{"compound": "a free-standing (011) film of 8 cation layers cut from polar orthorhombic (Pca21) ZrO2", "system": "polar axis c, with 1 × (O replaced by NH) on each face per 38 Å² cell", "method": "one-shot HSE06 on r²SCAN+rVV10 orbitals and geometries", "remark": "not checked against measurements; it may have no barrier to the lower form; sensitive to the arrangement of H; only metastable; the k-mesh can miss a band edge", "E_vac − E_CBM(bulk) at the positive polar face [eV]": 0.73, "EA (bulk band edge, negative polar face) [eV]": 1.79}
{"compound": "a free-standing (010) film of 6 cation layers cut from antipolar orthorhombic (Pbca) Hf0.5Zr0.5O2", "system": "indexed on a 10.0 × 5.2 × 5.1 Å cell, Hf and Zr in alternate planes, with 2 × (O replaced by NH) on each face per 51 Å² cell", "method": "one-shot HSE06 on r²SCAN+rVV10 orbitals and geometries", "remark": "not checked against measurements; sensitive to the arrangement of H; the k-mesh can miss a band edge", "electron affinity (EA) from the bulk conduction band minimum, higher-vacuum-level face [eV]": 2.94, "electron affinity χ of the lower-E_vac face, referenced to the bulk conduction band minimum [eV]": 2.78}